Computed values

Crystal & Symmetry & Case & Theory & G0W0 electron effective mass along the lightest direction [mₑ] & Electron effective mass m* from one-shot GW along the axis of largest mass [mₑ] & Assured DOS mass m$_d$* for electrons from G₀W₀ [mₑ] & N$_v$*K* (electrons, G_0W_0) & Assured Fermi surface complexity factor for electrons from G0W0 \\
\hline
RbHfAsSe & P21/m & start: r²SCAN, carriers: electrons & G0W0@r²SCAN & 0.41 & 1.07 & 1.21 & 3 & 3 \\